Relaxed structures from a DFT study of interstitial O at the Si core of the basal 30° Shockley partial in SiC (P63mc)

They can include metastable forms and reference structures, such as a clean host or a free molecule. Learned potentials proposed many of the starting structures, and made any amorphous part.

The defect in the perfect supercell (C448OSi448, charge +2, net moment 1 μB), relaxed in r2SCAN:
897
Lattice="18.6574 -20.1532 -1.5388 18.6574 20.1532 1.5388 0 0 12.3107" pbc="T T T"
Si 17.731 -17.599 0
C 17.753 -15.72 0
Si 15.976 -15.102 0
Si 21.313 -15.123 0
C 15.985 -13.22 0
C 21.319 -13.236 0
Si 14.208 -12.591 0
Si 19.543 -12.597 0
Si 24.876 -12.603 0
C 14.214 -10.699 0
C 19.546 -10.704 0
C 24.876 -10.709 0
Si 10.662 -10.08 0
Si 15.992 -10.076 0.001
Si 21.323 -10.081 0.001
Si 26.653 -10.082 0.001
C 10.666 -8.192 -0.001
C 15.994 -8.189 0
C 21.324 -8.194 0
C 26.653 -8.194 0
Si 7.119 -7.571 -0.002
Si 12.443 -7.559 0
Si 17.771 -7.559 0
Si 23.101 -7.562 0.001
Si 28.43 -7.561 0.001
C 7.128 -5.677 -0.003
C 12.446 -5.666 -0.001
C 17.772 -5.665 0
C 23.1 -5.668 0
C 28.429 -5.666 0
Si 5.357 -5.064 -0.003
Si 10.672 -5.044 -0.002
Si 15.996 -5.041 -0.001
Si 21.324 -5.043 -0.001
Si 26.651 -5.043 0
Si 31.981 -5.039 0
C 5.369 -3.174 -0.005
C 10.674 -3.155 -0.001
C 15.997 -3.153 0
C 21.323 -3.155 0
C 26.65 -3.155 0.001
C 31.98 -3.149 0
Si 3.605 -2.566 -0.014
Si 8.902 -2.526 -0.003
Si 14.222 -2.521 -0.001
Si 19.547 -2.522 -0.001
Si 24.873 -2.523 0
Si 30.199 -2.52 0
C 3.632 -0.656 -0.03
C 8.899 -0.631 -0.003
C 14.22 -0.627 -0.001
C 19.545 -0.628 0
C 24.87 -0.629 0
C 30.189 -0.626 -0.001
C 35.439 -0.61 -0.036
Si 10.675 -0.004 -0.001
Si 15.996 -0.002 0
Si 21.321 -0.004 0.001
Si 26.644 -0.004 0.001
C 20.426 -15.755 1.535
C 15.093 -15.731 1.541
Si 18.646 -15.11 1.542
C 13.321 -13.224 1.539
C 18.654 -13.226 1.54
C 23.985 -13.238 1.537
Si 16.875 -12.591 1.539
Si 22.209 -12.602 1.538
C 11.549 -10.702 1.539
C 16.88 -10.7 1.539
C 22.211 -10.708 1.539
Si 13.326 -10.076 1.539
Si 18.658 -10.078 1.539
Si 23.988 -10.083 1.539
C 8.003 -8.198 1.539
C 13.329 -8.189 1.539
C 18.659 -8.191 1.539
C 23.988 -8.195 1.539
C 29.319 -8.191 1.539
Si 9.781 -7.564 1.539
Si 15.107 -7.558 1.539
Si 20.436 -7.561 1.539
Si 25.765 -7.562 1.539
C 9.786 -5.67 1.538
C 15.109 -5.665 1.538
C 20.436 -5.667 1.539
C 25.764 -5.668 1.539
C 31.095 -5.663 1.539
Si 8.013 -5.051 1.538
Si 13.334 -5.041 1.538
Si 18.66 -5.041 1.538
Si 23.987 -5.043 1.538
Si 29.316 -5.042 1.539
C 8.017 -3.161 1.538
C 13.335 -3.153 1.538
C 18.66 -3.153 1.539
C 23.986 -3.155 1.539
C 29.315 -3.153 1.54
Si 6.249 -2.535 1.538
Si 11.56 -2.523 1.538
Si 16.884 -2.521 1.538
Si 22.21 -2.523 1.538
Si 27.536 -2.522 1.539
Si 32.861 -2.516 1.539
O 1.531 -1.127 1.539
C 6.247 -0.636 1.539
C 11.558 -0.628 1.538
C 16.883 -0.627 1.539
C 22.208 -0.629 1.539
C 27.531 -0.628 1.54
C 32.839 -0.621 1.54
C 0.407 -0.313 1.539
Si 2.932 -0.04 1.539
Si 8.022 -0.007 1.539
Si 13.335 -0.002 1.539
Si 18.659 -0.003 1.539
Si 23.983 -0.004 1.54
Si 29.304 -0.002 1.54
Si 34.596 0.014 1.54
C 2.628 1.81 1.539
C 8.003 1.882 1.538
C 13.33 1.886 1.538
C 18.657 1.885 1.539
C 23.983 1.884 1.539
C 29.308 1.886 1.54
C 34.625 1.899 1.539
Si 4.447 2.5 1.539
Si 9.781 2.517 1.539
Si 15.107 2.518 1.539
Si 20.433 2.516 1.539
Si 25.759 2.516 1.54
Si 31.081 2.521 1.54
C 4.429 4.391 1.538
C 9.774 4.41 1.538
C 15.105 4.412 1.538
C 20.433 4.411 1.539
C 25.761 4.41 1.539
C 31.088 4.415 1.539
Si 7.998 5.034 1.538
Si 13.328 5.036 1.538
Si 18.656 5.035 1.538
Si 23.984 5.033 1.538
Si 29.31 5.037 1.539
C 7.996 6.921 1.539
C 13.327 6.925 1.539
C 18.657 6.924 1.539
C 23.987 6.921 1.539
C 29.315 6.925 1.539
Si 11.55 7.555 1.538
Si 16.88 7.555 1.538
Si 22.21 7.551 1.538
Si 27.538 7.553 1.538
C 11.55 9.45 1.539
C 22.213 9.445 1.538
C 27.543 9.447 1.538
C 16.881 9.45 1.539
Si 13.327 10.075 1.54
Si 18.658 10.069 1.539
Si 23.993 10.062 1.536
C 23.999 11.948 1.533
C 13.328 11.964 1.539
C 18.659 11.96 1.539
Si 15.104 12.595 1.54
Si 20.439 12.577 1.536
C 15.105 14.493 1.54
C 20.445 14.473 1.539
Si 18.662 15.091 1.536
Si 16.874 17.648 1.543
C 18.603 -18.192 1.575
Si 20.41 -17.649 1.551
C 18.678 17.012 1.554
Si 17.73 -17.586 3.11
C 17.751 -15.71 3.091
Si 15.974 -15.099 3.082
Si 21.318 -15.122 3.076
C 15.984 -13.217 3.079
C 21.319 -13.234 3.076
Si 14.207 -12.59 3.078
Si 19.544 -12.594 3.078
Si 24.876 -12.603 3.076
C 14.213 -10.698 3.078
C 19.546 -10.702 3.078
C 24.876 -10.709 3.077
Si 10.662 -10.08 3.079
Si 15.991 -10.075 3.078
Si 21.323 -10.081 3.078
Si 26.653 -10.082 3.078
C 10.666 -8.192 3.078
C 15.994 -8.189 3.078
C 21.324 -8.193 3.077
C 26.653 -8.194 3.078
Si 7.119 -7.571 3.079
Si 12.443 -7.559 3.078
Si 17.771 -7.558 3.078
Si 23.101 -7.562 3.078
Si 28.43 -7.561 3.078
C 7.128 -5.677 3.08
C 12.446 -5.666 3.078
C 17.772 -5.665 3.077
C 23.1 -5.668 3.078
C 28.429 -5.666 3.078
Si 5.357 -5.064 3.08
Si 10.672 -5.044 3.078
Si 15.996 -5.04 3.077
Si 21.324 -5.042 3.077
Si 26.651 -5.043 3.078
Si 31.981 -5.039 3.078
C 5.369 -3.174 3.082
C 10.674 -3.155 3.078
C 15.997 -3.153 3.078
C 21.323 -3.154 3.078
C 26.65 -3.155 3.078
C 31.98 -3.149 3.079
Si 3.605 -2.566 3.091
Si 8.902 -2.526 3.079
Si 14.222 -2.521 3.077
Si 19.547 -2.522 3.077
Si 24.873 -2.523 3.078
Si 30.199 -2.52 3.079
C 3.632 -0.656 3.108
C 8.899 -0.631 3.08
C 14.22 -0.627 3.078
C 19.545 -0.628 3.078
C 24.87 -0.629 3.078
C 30.189 -0.626 3.08
C 35.439 -0.61 3.115
Si 5.395 -0.011 3.099
Si 10.675 -0.004 3.079
Si 15.996 -0.002 3.078
Si 21.321 -0.004 3.078
Si 26.644 -0.004 3.079
Si 31.957 0.002 3.083
C 5.337 1.875 3.079
C 10.667 1.885 3.078
C 15.994 1.886 3.077
C 21.32 1.884 3.078
C 26.645 1.884 3.078
C 31.968 1.89 3.08
Si 7.117 2.516 3.077
Si 12.443 2.518 3.078
Si 17.77 2.517 3.078
Si 23.096 2.515 3.078
Si 28.42 2.518 3.079
Si 33.739 2.53 3.084
C 7.106 4.408 3.076
C 12.44 4.412 3.077
C 17.769 4.412 3.077
C 23.097 4.41 3.078
C 28.424 4.412 3.078
Si 5.328 5.027 3.078
Si 10.663 5.035 3.077
Si 15.992 5.036 3.077
Si 21.32 5.034 3.077
Si 26.647 5.034 3.078
Si 31.972 5.042 3.079
C 10.662 6.923 3.078
C 15.992 6.925 3.078
C 21.322 6.922 3.078
C 26.651 6.922 3.078
Si 8.885 7.554 3.077
Si 14.215 7.556 3.077
Si 19.545 7.553 3.077
Si 24.875 7.551 3.077
Si 30.202 7.558 3.078
C 8.885 9.447 3.078
C 19.547 9.448 3.078
C 24.878 9.444 3.078
C 14.216 9.451 3.078
Si 10.662 10.073 3.078
Si 15.992 10.073 3.078
Si 21.326 10.065 3.078
Si 26.656 10.068 3.078
C 15.993 11.964 3.078
C 21.331 11.955 3.078
Si 12.438 12.594 3.078
Si 17.77 12.587 3.078
Si 23.122 12.562 3.078
C 23.145 14.443 3.077
C 17.771 14.488 3.078
Si 21.38 15.026 3.077
Si 15.991 15.117 3.078
C 21.428 16.884 3.078
C 15.992 17.014 3.078
Si 19.663 17.374 3.078
Si 37.146 0.109 3.205
C 18.644 -18.257 4.619
Si 20.426 -17.633 4.619
C 15.089 -15.731 4.62
C 20.427 -15.742 4.615
Si 18.65 -15.102 4.622
C 13.321 -13.224 4.617
C 18.655 -13.22 4.619
C 23.986 -13.234 4.616
Si 16.876 -12.589 4.617
Si 22.21 -12.601 4.615
C 11.549 -10.702 4.617
C 16.88 -10.698 4.617
C 22.211 -10.707 4.616
Si 13.326 -10.076 4.617
Si 18.658 -10.076 4.617
Si 23.988 -10.083 4.617
C 8.003 -8.196 4.619
C 13.329 -8.189 4.617
C 18.659 -8.19 4.616
C 23.988 -8.195 4.616
C 29.319 -8.192 4.617
Si 9.78 -7.563 4.618
Si 15.107 -7.558 4.617
Si 20.436 -7.56 4.617
Si 25.765 -7.562 4.617
C 9.785 -5.669 4.618
C 15.109 -5.665 4.616
C 20.436 -5.667 4.616
C 25.764 -5.668 4.617
C 31.095 -5.664 4.617
Si 8.011 -5.048 4.618
Si 13.334 -5.041 4.616
Si 18.66 -5.041 4.616
Si 23.987 -5.043 4.616
Si 29.316 -5.042 4.617
C 8.015 -3.159 4.619
C 13.335 -3.153 4.617
C 18.66 -3.153 4.616
C 23.986 -3.155 4.617
C 29.314 -3.153 4.618
Si 6.245 -2.533 4.624
Si 11.56 -2.522 4.617
Si 16.884 -2.521 4.616
Si 22.21 -2.523 4.616
Si 27.536 -2.523 4.617
Si 32.864 -2.518 4.619
C 0.876 -0.612 4.595
C 6.251 -0.637 4.632
C 11.559 -0.628 4.617
C 16.883 -0.627 4.616
C 22.207 -0.629 4.617
C 27.531 -0.628 4.618
C 32.831 -0.623 4.631
Si 2.67 -0.002 4.611
Si 8.021 -0.005 4.624
Si 13.335 -0.002 4.617
Si 18.659 -0.003 4.617
Si 23.983 -0.004 4.617
Si 29.303 -0.002 4.62
Si 34.585 0.012 4.649
C 2.66 1.879 4.614
C 8.001 1.883 4.617
C 13.33 1.886 4.616
C 18.657 1.885 4.616
C 23.983 1.884 4.617
C 29.306 1.886 4.618
C 34.622 1.902 4.629
Si 4.443 2.513 4.617
Si 9.779 2.517 4.617
Si 15.107 2.518 4.617
Si 20.433 2.516 4.617
Si 25.758 2.516 4.617
Si 31.079 2.522 4.62
C 4.438 4.404 4.616
C 9.774 4.41 4.616
C 15.105 4.412 4.616
C 20.433 4.411 4.616
C 25.76 4.41 4.617
C 31.086 4.415 4.618
Si 7.997 5.034 4.616
Si 13.328 5.036 4.616
Si 18.657 5.035 4.616
Si 23.984 5.033 4.616
Si 29.31 5.038 4.617
C 7.995 6.921 4.616
C 13.327 6.925 4.617
C 18.657 6.924 4.617
C 23.986 6.921 4.617
C 29.314 6.925 4.617
Si 11.55 7.555 4.616
Si 16.88 7.555 4.616
Si 22.21 7.551 4.617
Si 27.538 7.554 4.617
C 11.55 9.45 4.617
C 22.213 9.445 4.618
C 27.543 9.447 4.617
C 16.881 9.45 4.617
Si 13.327 10.075 4.617
Si 18.658 10.069 4.617
Si 23.993 10.062 4.62
C 23.999 11.948 4.622
C 13.328 11.964 4.617
C 18.659 11.96 4.617
Si 15.104 12.595 4.617
Si 20.439 12.577 4.62
C 15.105 14.493 4.616
C 20.445 14.473 4.617
Si 18.662 15.091 4.619
C 18.678 17.012 4.602
Si 16.874 17.648 4.613
Si 17.754 -17.624 6.156
C 17.759 -15.733 6.155
Si 15.98 -15.106 6.155
Si 21.319 -15.117 6.155
C 15.988 -13.221 6.156
C 21.32 -13.231 6.155
Si 14.209 -12.592 6.155
Si 19.545 -12.59 6.155
Si 24.876 -12.601 6.155
C 14.215 -10.7 6.156
C 19.547 -10.699 6.156
C 24.876 -10.707 6.155
Si 10.662 -10.079 6.156
Si 15.992 -10.075 6.156
Si 21.324 -10.079 6.156
Si 26.653 -10.082 6.156
C 10.666 -8.192 6.156
C 15.994 -8.189 6.155
C 21.324 -8.193 6.155
C 26.653 -8.194 6.156
Si 7.114 -7.564 6.156
Si 12.443 -7.559 6.156
Si 17.772 -7.558 6.156
Si 23.101 -7.562 6.156
Si 28.43 -7.561 6.156
C 7.115 -5.668 6.155
C 12.446 -5.665 6.156
C 17.773 -5.665 6.155
C 23.101 -5.668 6.155
C 28.429 -5.667 6.156
Si 5.34 -5.047 6.155
Si 10.671 -5.043 6.156
Si 15.997 -5.04 6.155
Si 21.324 -5.043 6.155
Si 26.651 -5.043 6.155
Si 31.982 -5.041 6.156
C 5.339 -3.156 6.155
C 10.673 -3.154 6.156
C 15.998 -3.153 6.155
C 21.323 -3.154 6.155
C 26.65 -3.155 6.156
C 31.981 -3.152 6.157
Si 3.564 -2.525 6.158
Si 8.9 -2.525 6.157
Si 14.222 -2.521 6.155
Si 19.547 -2.522 6.155
Si 24.872 -2.523 6.155
Si 30.199 -2.521 6.157
C 3.552 -0.63 6.152
C 8.9 -0.63 6.16
C 14.221 -0.627 6.155
C 19.545 -0.628 6.155
C 24.869 -0.629 6.156
C 30.186 -0.627 6.161
C 35.525 -0.618 6.157
Si 5.338 -0.007 6.157
Si 10.675 -0.003 6.158
Si 15.997 -0.002 6.155
Si 21.321 -0.004 6.156
Si 26.642 -0.004 6.156
Si 31.954 0.002 6.165
Si 37.302 0.009 6.163
C 5.33 1.881 6.154
C 10.666 1.885 6.155
C 15.994 1.886 6.155
C 21.32 1.884 6.155
C 26.644 1.884 6.156
C 31.964 1.891 6.16
Si 7.111 2.514 6.155
Si 12.443 2.518 6.156
Si 17.77 2.517 6.156
Si 23.096 2.515 6.156
Si 28.418 2.518 6.156
Si 33.735 2.531 6.163
C 7.106 4.408 6.155
C 12.439 4.412 6.155
C 17.769 4.412 6.155
C 23.096 4.41 6.155
C 28.423 4.412 6.156
Si 5.33 5.032 6.155
Si 10.663 5.035 6.155
Si 15.993 5.036 6.155
Si 21.32 5.034 6.155
Si 26.647 5.035 6.155
Si 31.97 5.044 6.157
C 10.662 6.923 6.155
C 15.992 6.925 6.155
C 21.322 6.922 6.156
C 26.651 6.922 6.156
Si 8.884 7.553 6.155
Si 14.215 7.556 6.155
Si 19.545 7.554 6.155
Si 24.875 7.551 6.156
Si 30.201 7.558 6.156
C 8.884 9.447 6.155
C 19.547 9.449 6.156
C 24.879 9.444 6.158
C 14.216 9.451 6.155
Si 10.662 10.073 6.156
Si 15.992 10.075 6.156
Si 21.325 10.067 6.157
Si 26.656 10.069 6.157
C 15.994 11.966 6.155
C 21.328 11.957 6.158
Si 12.438 12.594 6.156
Si 17.77 12.591 6.156
Si 23.106 12.584 6.156
C 17.772 14.492 6.156
C 23.108 14.482 6.154
Si 15.99 15.116 6.155
Si 21.331 15.102 6.156
C 15.996 17.006 6.152
C 21.331 17 6.154
Si 19.555 17.639 6.15
C 18.644 -18.257 7.692
Si 20.426 -17.633 7.692
C 15.089 -15.731 7.691
C 20.427 -15.742 7.695
Si 18.65 -15.102 7.688
C 13.321 -13.224 7.694
C 18.655 -13.22 7.692
C 23.986 -13.234 7.695
Si 16.876 -12.589 7.693
Si 22.21 -12.601 7.694
C 11.55 -10.702 7.694
C 16.88 -10.698 7.694
C 22.211 -10.707 7.695
Si 13.326 -10.076 7.695
Si 18.658 -10.076 7.695
Si 23.988 -10.083 7.695
C 8.001 -8.193 7.694
C 13.33 -8.189 7.694
C 18.659 -8.19 7.694
C 23.988 -8.195 7.694
C 29.319 -8.192 7.694
Si 9.778 -7.561 7.694
Si 15.107 -7.558 7.695
Si 20.436 -7.56 7.695
Si 25.765 -7.562 7.695
C 9.78 -5.666 7.694
C 15.109 -5.665 7.694
C 20.436 -5.667 7.694
C 25.764 -5.668 7.694
C 31.095 -5.665 7.695
Si 8.005 -5.045 7.693
Si 13.334 -5.041 7.693
Si 18.66 -5.041 7.694
Si 23.987 -5.043 7.694
Si 29.316 -5.043 7.694
C 8.005 -3.155 7.694
C 13.336 -3.153 7.694
C 18.66 -3.153 7.694
C 23.986 -3.155 7.695
C 29.314 -3.155 7.695
Si 6.23 -2.526 7.694
Si 11.562 -2.522 7.693
Si 16.884 -2.521 7.694
Si 22.209 -2.523 7.694
Si 27.535 -2.523 7.694
Si 32.867 -2.518 7.695
C 0.885 -0.622 7.695
C 6.223 -0.631 7.694
C 11.562 -0.628 7.694
C 16.883 -0.627 7.694
C 22.207 -0.629 7.694
C 27.527 -0.629 7.695
C 32.859 -0.622 7.695
Si 2.666 -0.001 7.694
Si 8.006 -0.005 7.694
Si 13.336 -0.002 7.694
Si 18.659 -0.003 7.695
Si 23.982 -0.005 7.695
Si 29.297 -0.002 7.695
Si 34.633 0.007 7.695
C 2.661 1.885 7.694
C 7.998 1.883 7.694
C 13.331 1.886 7.694
C 18.657 1.885 7.694
C 23.982 1.884 7.694
C 29.303 1.887 7.695
C 34.634 1.895 7.695
Si 4.441 2.515 7.694
Si 9.777 2.516 7.694
Si 15.107 2.518 7.694
Si 20.433 2.516 7.695
Si 25.758 2.516 7.695
Si 31.075 2.524 7.695
C 4.439 4.407 7.694
C 9.773 4.41 7.694
C 15.105 4.413 7.694
C 20.433 4.411 7.694
C 25.76 4.41 7.694
C 31.083 4.417 7.695
Si 7.997 5.033 7.693
Si 13.328 5.037 7.693
Si 18.657 5.036 7.694
Si 23.983 5.033 7.694
Si 29.308 5.039 7.694
C 7.995 6.921 7.694
C 13.327 6.925 7.694
C 18.657 6.925 7.694
C 23.986 6.921 7.695
C 29.314 6.926 7.695
Si 11.55 7.555 7.694
Si 16.88 7.556 7.694
Si 22.21 7.552 7.694
Si 27.538 7.555 7.694
C 11.55 9.45 7.694
C 22.213 9.447 7.695
C 27.543 9.448 7.695
C 16.881 9.452 7.694
Si 13.327 10.075 7.695
Si 18.658 10.073 7.695
Si 23.991 10.069 7.695
C 13.328 11.964 7.694
C 18.66 11.965 7.695
C 23.993 11.959 7.695
Si 15.104 12.595 7.695
Si 20.438 12.59 7.695
C 15.105 14.492 7.694
C 20.439 14.489 7.694
Si 18.662 15.116 7.695
C 18.661 17.01 7.688
Si 16.877 17.638 7.694
Si 17.731 -17.586 9.202
C 17.751 -15.71 9.22
Si 15.974 -15.099 9.228
Si 21.318 -15.122 9.234
C 15.984 -13.217 9.232
C 21.319 -13.234 9.234
Si 14.207 -12.59 9.233
Si 19.544 -12.594 9.232
Si 24.875 -12.603 9.233
C 14.213 -10.698 9.233
C 19.546 -10.703 9.233
C 24.876 -10.709 9.234
Si 10.662 -10.079 9.233
Si 15.992 -10.076 9.234
Si 21.323 -10.081 9.234
Si 26.653 -10.082 9.234
C 10.666 -8.192 9.232
C 15.994 -8.189 9.233
C 21.324 -8.193 9.233
C 26.653 -8.194 9.233
Si 7.114 -7.564 9.233
Si 12.443 -7.559 9.233
Si 17.771 -7.559 9.234
Si 23.101 -7.562 9.234
Si 28.43 -7.561 9.234
C 7.115 -5.668 9.232
C 12.446 -5.665 9.232
C 17.773 -5.665 9.233
C 23.1 -5.668 9.233
C 28.429 -5.667 9.234
Si 5.34 -5.047 9.232
Si 10.671 -5.043 9.231
Si 15.997 -5.04 9.232
Si 21.324 -5.042 9.232
Si 26.651 -5.043 9.233
Si 31.982 -5.041 9.233
C 5.339 -3.156 9.233
C 10.673 -3.154 9.231
C 15.998 -3.153 9.233
C 21.323 -3.155 9.233
C 26.65 -3.155 9.234
C 31.981 -3.152 9.233
Si 3.564 -2.525 9.23
Si 8.9 -2.525 9.229
Si 14.222 -2.521 9.232
Si 19.547 -2.522 9.232
Si 24.872 -2.523 9.233
Si 30.199 -2.521 9.232
C 3.552 -0.629 9.237
C 8.9 -0.63 9.227
C 14.221 -0.627 9.233
C 19.545 -0.628 9.233
C 24.869 -0.629 9.234
C 30.186 -0.627 9.229
C 35.525 -0.618 9.232
Si 5.338 -0.007 9.231
Si 10.675 -0.003 9.23
Si 15.997 -0.002 9.233
Si 21.321 -0.004 9.234
Si 26.642 -0.004 9.234
Si 31.954 0.002 9.225
Si 37.302 0.009 9.227
C 5.33 1.881 9.233
C 10.666 1.885 9.232
C 15.994 1.886 9.233
C 21.32 1.884 9.233
C 26.644 1.884 9.234
C 31.964 1.891 9.229
Si 7.111 2.514 9.233
Si 12.443 2.518 9.233
Si 17.77 2.518 9.233
Si 23.096 2.515 9.234
Si 28.418 2.518 9.234
Si 33.735 2.531 9.226
C 7.106 4.408 9.233
C 12.439 4.412 9.232
C 17.769 4.412 9.233
C 23.096 4.41 9.233
C 28.422 4.412 9.234
Si 5.33 5.032 9.232
Si 10.663 5.035 9.232
Si 15.992 5.037 9.232
Si 21.32 5.034 9.232
Si 26.646 5.035 9.233
Si 31.97 5.043 9.232
C 10.661 6.923 9.233
C 15.992 6.926 9.233
C 21.321 6.923 9.233
C 26.65 6.923 9.233
Si 8.884 7.553 9.232
Si 14.215 7.556 9.232
Si 19.545 7.555 9.232
Si 24.874 7.553 9.233
Si 30.202 7.558 9.233
C 8.884 9.447 9.233
C 24.878 9.447 9.233
C 14.216 9.452 9.233
C 19.547 9.451 9.233
Si 10.661 10.073 9.234
Si 15.993 10.075 9.234
Si 21.325 10.071 9.233
Si 26.655 10.071 9.234
C 15.994 11.966 9.233
C 21.326 11.962 9.233
Si 12.438 12.593 9.234
Si 17.771 12.596 9.233
Si 23.104 12.589 9.233
C 17.772 14.495 9.233
C 23.105 14.486 9.233
Si 15.992 15.115 9.233
Si 21.329 15.109 9.233
C 15.992 17.006 9.234
C 21.327 17.001 9.233
Si 19.549 17.634 9.233
C 18.603 -18.192 10.736
Si 34.585 0.012 10.741
Si 20.41 -17.649 10.76
C 20.426 -15.755 10.775
C 15.093 -15.731 10.77
Si 18.646 -15.11 10.768
C 13.321 -13.224 10.772
C 18.654 -13.226 10.771
C 23.985 -13.238 10.774
Si 16.876 -12.592 10.771
Si 22.209 -12.602 10.772
C 11.549 -10.702 10.772
C 16.88 -10.7 10.772
C 22.211 -10.708 10.772
Si 13.326 -10.076 10.772
Si 18.658 -10.078 10.773
Si 23.988 -10.083 10.773
C 8.003 -8.196 10.769
C 13.329 -8.189 10.771
C 18.659 -8.191 10.772
C 23.988 -8.195 10.772
C 29.319 -8.192 10.772
Si 9.78 -7.563 10.771
Si 15.107 -7.558 10.772
Si 20.436 -7.561 10.772
Si 25.765 -7.563 10.773
C 9.785 -5.669 10.77
C 15.109 -5.665 10.771
C 20.436 -5.667 10.772
C 25.764 -5.668 10.772
C 31.095 -5.664 10.772
Si 8.011 -5.048 10.769
Si 13.334 -5.041 10.771
Si 18.66 -5.041 10.771
Si 23.987 -5.043 10.772
Si 29.316 -5.042 10.772
C 8.015 -3.159 10.768
C 13.335 -3.153 10.771
C 18.66 -3.153 10.772
C 23.986 -3.155 10.772
C 29.315 -3.153 10.772
Si 6.245 -2.533 10.764
Si 11.56 -2.522 10.77
Si 16.884 -2.521 10.771
Si 22.21 -2.523 10.772
Si 27.536 -2.523 10.772
Si 32.864 -2.518 10.771
C 0.876 -0.612 10.794
C 6.251 -0.637 10.755
C 11.559 -0.628 10.77
C 16.883 -0.627 10.772
C 22.207 -0.629 10.772
C 27.531 -0.628 10.772
C 32.831 -0.623 10.758
Si 2.67 -0.002 10.777
Si 8.021 -0.005 10.764
Si 13.335 -0.002 10.771
Si 18.659 -0.003 10.772
Si 23.983 -0.004 10.773
Si 29.303 -0.002 10.771
C 2.66 1.879 10.774
C 8.001 1.883 10.771
C 13.33 1.886 10.771
C 18.657 1.885 10.772
C 23.983 1.884 10.772
C 29.306 1.886 10.772
C 34.622 1.902 10.76
Si 4.443 2.513 10.771
Si 9.779 2.517 10.771
Si 15.107 2.518 10.772
Si 20.433 2.516 10.772
Si 25.758 2.516 10.773
Si 31.079 2.522 10.771
C 4.438 4.404 10.771
C 9.774 4.41 10.771
C 15.105 4.412 10.771
C 20.433 4.411 10.772
C 25.76 4.41 10.772
C 31.086 4.415 10.771
Si 7.997 5.034 10.771
Si 13.328 5.036 10.771
Si 18.656 5.035 10.771
Si 23.984 5.033 10.771
Si 29.309 5.038 10.772
C 7.995 6.921 10.772
C 13.327 6.925 10.772
C 18.657 6.925 10.772
C 23.986 6.921 10.771
C 29.314 6.925 10.772
Si 11.55 7.555 10.771
Si 16.88 7.556 10.771
Si 22.21 7.552 10.771
Si 27.538 7.554 10.771
C 11.55 9.45 10.772
C 22.213 9.447 10.771
C 27.543 9.448 10.771
C 16.881 9.452 10.772
Si 13.327 10.075 10.773
Si 18.658 10.073 10.772
Si 23.991 10.069 10.772
C 13.328 11.964 10.772
C 18.66 11.965 10.772
C 23.993 11.959 10.771
Si 15.104 12.595 10.772
Si 20.438 12.59 10.771
C 15.105 14.492 10.773
C 20.439 14.489 10.772
Si 18.662 15.116 10.771
C 18.661 17.01 10.778
Si 16.877 17.638 10.773
Si 37.146 0.109 12.184
Si 5.395 -0.011 12.289
Si 31.957 0.002 12.307
C 5.337 1.875 12.309
C 10.667 1.885 12.31
C 15.994 1.886 12.31
C 21.32 1.884 12.311
C 26.645 1.884 12.311
C 31.968 1.89 12.309
Si 7.117 2.516 12.311
Si 12.443 2.518 12.31
Si 17.77 2.517 12.311
Si 23.096 2.516 12.311
Si 28.42 2.518 12.312
Si 33.739 2.53 12.306
C 7.106 4.408 12.311
C 12.44 4.412 12.31
C 17.769 4.412 12.31
C 23.096 4.41 12.311
C 28.424 4.412 12.311
Si 5.328 5.027 12.309
Si 10.663 5.035 12.31
Si 15.992 5.036 12.31
Si 21.32 5.034 12.31
Si 26.647 5.034 12.31
Si 31.972 5.042 12.31
C 10.662 6.923 12.311
C 15.992 6.925 12.31
C 21.322 6.922 12.31
C 26.651 6.922 12.311
Si 8.885 7.554 12.31
Si 14.215 7.556 12.31
Si 19.545 7.554 12.31
Si 24.875 7.551 12.309
Si 30.202 7.558 12.31
C 8.885 9.447 12.311
C 19.547 9.449 12.31
C 24.879 9.444 12.308
C 14.216 9.451 12.311
Si 10.662 10.073 12.311
Si 15.992 10.075 12.311
Si 21.325 10.067 12.31
Si 26.656 10.069 12.31
C 15.994 11.966 12.311
C 21.328 11.957 12.308
Si 12.438 12.594 12.311
Si 17.77 12.591 12.31
Si 23.106 12.584 12.31
C 17.772 14.492 12.31
C 23.108 14.482 12.311
Si 15.99 15.116 12.311
Si 21.331 15.102 12.309
C 15.996 17.006 12.315
C 21.331 17 12.312
Si 19.555 17.64 12.316
